Task: estimate the optB88-vdW//r²SCAN+rVV10 result for the reaction HfCl4 → HfCl3* + Cl* at a full inhibitor layer of trichloro(propyl)silane (bound by Si(nPr)Cl3 → SiC3H7Cl* + 2 Cl*; 1.3 per nm²), less one molecule per cell, on bare Ru(0001) (1.57 nm² cell) (remark: not checked against measurements; an unconfirmed saddle; the inhibitors move aside, over an unknown barrier).
Answer: transition-state energy referenced to the reactants at infinite separation -2.34 eV, activation barrier relative to the adsorbed state 0.17 eV and E_TS(inhibited) − E_TS(uninhibited), each at its best site -0.10 eV